Formula & Case & Functional & Remark & Result \\
\hline
Si(111), with one OH on each top Si atom & reaction O-H* + HfCl4 → O-HfCl3* + HCl (first ligand exchange), 1.15 nm² cell & RPBE//r2SCAN+rVV10 & r2SCAN+rVV10 missed its lab check on barriers; the saddle covers only part of the step & activation barrier from the adsorbed state 0.23 eV; apparent activation energy (TS relative to the separated reactants) 0.94 eV; E$_{a}$,rev (from an intermediate) 0.36 eV; overall reaction barrier, maximum energy rise from any state to a subsequent state, including product desorption 0.94 eV \\
amorphous SiO$_{2}$ surface with an OH density of 4.1 nm⁻² & etch step (*O)2SiF2 + HF(g) + H2O(g) → (*O)SiF3 + *OH + H2O(g) (HF breaking the Si-O back bond, with H2O as the proton's relay), at a site where one Si atom starts bonded to F at 1.58, F at 1.58, O at 1.59, O at 1.61 Å, 1.45 nm² cell & HSE06-D3(BJ)//r2SCAN+rVV10 & r2SCAN+rVV10 missed its lab check on barriers; one patch of a glass that a learned potential made; one site of one small amorphous model; the reference surface relaxed to a lower form; the surface is metastable, as it has a lower form & intrinsic activation energy (relative to the adsorbed reactant) 0.77 eV; energy of the transition state relative to the isolated reactants -0.44 eV; reverse activation barrier relative to an intermediate 0.73 eV \\